Computed values

| Formula | Space group | Method | Remark | Result | measured |
|---|---|---|---|---|---|
| α-manganese(II,III) oxide | - | vdW-DF3-opt2 | in its own antiferromagnetic order | net magnetic moment 0.00 μB per atom | saturation moment per atom 0.264 μB (body-centred tetragonal, 0 K) |
| In₃Tm | Pm3̄m | r2SCAN+D3 | - | formation energy -0.50 eV per atom | - |